DFT results

* cubic BaBiFeO6Sr (No. 216): LDA (remark: not the ground state) largest spin moment on one atom 2.469 μB
* monoclinic B4Co2FeNi (No. 6), biaxially strained by -1% in the (010) plane: PBEsol (remark: doubtful) density of states within about 0.2 eV of the Fermi level 0.172 states/eV per atom